Calculated properties

formula  system  functional  remark  shift of the top interface's electron barrier from the stoichiometric interface's [eV]
RuAl(110)/Pca2_1-Hf0.5Zr0.5O2(001)/RuAl(110) heterostructure under short-circuit boundary conditions  8 cation planes thick, ordered alloy, CsCl-type RuAl strained to fit the film, abrupt single-domain model, polarization counted from cubic fluorite, with 1/2 O removed and 1/2 F added for each outermost cation at its top interface, polarized away from the top interface  r2SCAN+rVV10  not checked against measurements  -0.11
a shorted capacitor of polar (Pca21) Hf0.5Zr0.5O2 (001) between W(110) electrodes  8 cation planes thick, ordered alloy, bcc W strained to fit the film, abrupt single-domain model, polarization counted from cubic fluorite, with Hf in place of all the outermost cations at its top interface, polarized toward the top interface  PBEsol on r2SCAN+rVV10 geometries  not checked against measurements  -0.05